Simulation summary

1. InGaPAs in Pmm2, substitutional tin impurity at the indium site (Sn_In), 12.5% Sn: PBE lattice constant a 4.147 Å, lattice constant b 4.144 Å, lattice constant c 5.886 Å, mean distance from the doped site to its 4 nearest neighbours 2.618 Å, change in volume per atom 1.108 %
2. Bi₂Te₃ in R3̄m, nanosheet, 1 layer: HSE06@PBE electron affinity 4.11 eV [experiment: Bi2Te3 (R-3m): electron affinity = 5.2 eV]
3. Al₃GaAs₂Sb₂ in P3m1: r2SCAN hole mass (harmonic mean over directions) 0.217 m_e, energy of mixing from Ga2AsSb and Al2AsSb in the P3m1 structure 3.019 meV/atom
4. fluorite-type PtSn₂ in Fm3̄m, (111)-oriented surface, 3.7 Å film: AM05 calculated band gap 0.00 eV
5. ordered Sn₀.₅Ge₀.₅ in R3̄m, (0001)-oriented surface, 7.1 Å film, hydrogen-capped: PBE+D3 electron affinity 4.44 eV
6. cubic ReO3 in Pm-3m, Ta substituting for Re, 12.5% Ta: PBE density of states within about 0.4 eV of the Fermi level 0.237 states/eV per atom
7. karrooite (MgTi2O5) in Cmcm, (001) surface, 4.9 Å film: PBE (remark: doubtful: it includes the strain energy of another functional's geometry) surface energy 1.08 J/m²
8. V6CoNi in Pm-3: WC calculated band gap 0.00 eV
9. Cu₂ZnPbS₄ in I4̄, (100)-oriented surface, 5.5 Å film: revPBE+D3(BJ) electron affinity 4.27 eV
10. L12 HfIr₃, substitutional yttrium impurity at the hafnium site (Y_Hf), 1 in 8: r2SCAN lattice constant a 3.954 Å, mean distance from the doped site to its 12 nearest neighbours 2.844 Å, change in volume per atom 0.866 %
11. Y₂Si₂O₇, (110)-oriented film, about 11 Å thick: PBE ionization potential 6.31 eV
12. RuO2 in P42/mnm, Sn substituting for Ru, 1 in 8: PBEsol lattice constant a 4.509 Å, lattice constant c 3.113 Å, mean distance from the doped site to its 6 nearest neighbours 2.055 Å, change in volume per atom 2.518 %
13. Li₅In₄ in P3̄m1: PBEsol density of states within about 0.2 eV of the Fermi level 0.165 states/eV per atom
14. corundum-type Rh₂O₃, (0001)-oriented surface, 4.6 Å film: PBEsol surface energy 1.39 J/m²
15. CaC₂ in I4/mmm, neutral carbon-site vacancy (V_C), 48-atom cell: LDA (remark: doubtful: the moment doesn't fit the electron count, so bands are partly filled on this k-mesh) net spin moment of the cell 2.148 μB, largest spin moment on one atom 1.868 μB
16. Sn3GeO8 in Immm, neutral O vacancy (site 3 of 3), 24-atom cell: PBE mean outward shift of the defect site's first shell of neighbours -0.073 Å, largest shift of a host atom 0.168 Å
17. Ga₂AlNAs₂ in Imm2, substitutional germanium impurity at the arsenic site (Ge_As) (next to 4 Ga), 1 in 10: PET-OMAD-S (machine-learned potential) substitution energy 1.02 eV
18. Na2HCl in R-3m, Se substituting for Cl, under -0.8% of biaxial strain in the (0001) plane ({111} on the underlying cubic axes), 1 in 7: PW91 net spin moment of the cell 1 μB, largest spin moment on one atom 0.328 μB
19. hexagonal close-packed Ni, (101̄0)-oriented surface, 16.9 Å film: r2SCAN density of states within about 0.2 eV of the Fermi level 1.519 states/eV per atom, spin polarisation near the Fermi level -80.18 %, largest spin moment on one atom 0.896 μB
20. ordered Ge₀.₂₅Si₀.₇₅O₂ in Pmmm, substitutional chlorine impurity at the oxygen site (Cl_O) (site 4 of 4), 12.5% Cl: r2SCAN calculated widest gap near the Fermi level 2.392 eV, calculated gap between filled and empty levels 0.000 eV
21. Ru₃Rh in Imm2: PBE volume 13.8 Å³ per atom
22. LiBi₈InTe₁₄ in P2/m: PBE+D3(BJ) volume 32.2 Å³ per atom
23. Rb₂IrF₆ in P3̄m1: PBE (remark: doubtful) density of states within about 0.4 eV of the Fermi level 0.461 states/eV per atom, spin polarisation near the Fermi level -78.86 %
24. InGaAl₂P₄ in Cm, (010)-oriented surface, 4.0 Å film: PBE electron affinity 3.69 eV
25. HfTiSSe₃ in P3m1, neutral sulfur-site vacancy (V_S), 24-atom cell, from the pure elements: SevenNet-l3i5 (machine-learned potential) (remark: doubtful: it includes the strain energy of another functional's geometry) formation energy 3.36 eV
26. Al2GaP3 in P3m1, neutral Al-on-P antisite (next to 4 Al), 24-atom cell, from the pure elements: PBE (remark: doubtful) formation energy 3.89 eV
27. CuSc in Cmcm, (010)-oriented surface, 19.8 Å film: PBEsol mean distance to the nearest neighbour 2.646 Å, distance between the film's outermost nuclei 17.46 Å, shortest distance between two atoms 2.610 Å
28. orthorhombic perovskite KNbO₃, neutral oxygen-site vacancy (V_O) (6-fold site), 30-atom cell: PBE (remark: doubtful: the result may have an error that comes from the set-up or the analysis) mean outward shift of the defect site's first shell of neighbours 0.339 Å
29. 4H hexagonal Ag: revPBE density of states within about 0.4 eV of the Fermi level 0.276 states/eV per atom
30. ordered Ge₀.₁₂₅Si₀.₈₇₅ in R3, substitutional phosphorus impurity at the silicon site (P_Si) (site 1 of 3), under -1.5% of biaxial strain in the (0001) plane ({111} on the underlying cubic axes), 1 in 28: PBE substitution energy -0.13 eV
31. Cr₃B₄ in Immm, (100)-oriented surface, 4.4 Å film: r2SCAN+rVV10 (remark: doubtful) density of states within about 0.2 eV of the Fermi level 0.753 states/eV per atom
32. ordered Si₀.₅Ge₀.₅ in Iba2: GFN1-xTB (tight binding) density of states within about 0.4 eV of the Fermi level 0.153 states/eV per atom, energy of mixing from Si and Ge in the Ia-3 structure -70.14 meV/atom